First-principles data

ordered Sn₀.₁₂₅Si₀.₈₇₅ in I4̄2m, #121 by GFN1-xTB (tight binding) → lowest optical phonon at the zone centre (negative if imaginary) 84.33 cm⁻¹
titanium tin platinum selenide TiSnPtSe₆ in Cm, #8 by rev-vdW-DF2 → calculated band gap 0.4 eV
Li2MoTe4 in I-42m, at 1 GPa by GW (G0W0 from r2SCAN) → calculated smallest direct gap 1.422 eV
C₂Cl₆Se in P2₁/m, #11, P = 3 GPa by B3LYP → calculated band gap 2.6 eV
CsMg4PAs2 in P4/mmm by AM05 → lowest optical phonon at the zone centre (negative if imaginary) 44.39 cm⁻¹
cubic antiperovskite Ca₃SnO, uniaxially strained by +0.75% along [111] by HSE06 (remark: doubtful) → calculated band gap 0.5 eV
Mg4Co in Ibam by HSE06 → calculated band gap 0.0 eV
Ge₂Bi₂S₅ in P3̄m1, #164, P3̄m1 ordering, 14% unlike pairs by rev-vdW-DF2 → density of states within about 0.4 eV of the Fermi level 0.210 states/eV per atom, energy relative to the P-3m1 order with 29% unlike pairs 34.29 meV/atom
strontium silver cobalt fluoride SrAgCoF₆ in Cc, #9 by PBE+U → largest spin moment on one atom 3.240 μB
KNa2YCl6 in R3, -1.5% biaxial strain in the (0001) plane by PBEsol → energy relative to the unstrained cell 1.762 meV/atom, mean in-plane stress, positive in tension -0.478 GPa
Pb3STeSe in C2/m, +2.4% biaxial strain in the (100) plane, other dimensions held by r²SCAN → energy relative to the unstrained cell 10.46 meV/atom, mean in-plane stress, positive in tension 2.087 GPa
KLiPb2S3 in Cm by PBEsol → elastic Debye temperature 136.2 K
Co-Ni compound CoNi₅ in P6̄2m, #189 by PBEsol → net magnetic moment 0.8 μB/atom
yttrium iron carbide Y₂FeC₂ in C2/m, #12, non-spin-polarized by PBEsol → volume 15 Å³/atom
COTe in R3m, #160, uniaxially strained by +2% along [112̄0] by rVV10 (remark: doubtful: the differences between the cells may be largely numerical noise or rounding) → lowest optical phonon at the zone centre (negative if imaginary) 77.78 cm⁻¹
iron nickel telluride FeNi₂Te₄ in C2/m, #12, ε_biax = +1% in the (100) plane by r²SCAN → net magnetic moment 0.2 μB/atom